DFT results

Crystal & System & Method & Remark & pre-reaction coadsorption energy of both molecules, negative when bound [eV] & Reaction energy from the separated reactants to the separated products [eV] & Reaction energy to the adsorbed products, referenced to the separated reactants, excluding desorption [eV] & Total desorption energy of both volatile products [eV] \\
\hline
α-cristobalite SiO$_{2}$(101) with 4.9 single Si-OH groups per nm² & etch step (*O)Si(OH)3 + H2O(g) + H2O(g) → *OH + H2O(g) + Si(OH)4(g) (H2O breaking the last Si-O back bond, with a second H2O as the proton's relay; once the site has reacted with 2 H2O), 1.63 nm² cell & ωB97M-V//r²SCAN+rVV10 with a CCSD(T) cluster correction & not checked against measurements & -1.35 & 0.72 & -1.05 & 1.76 \\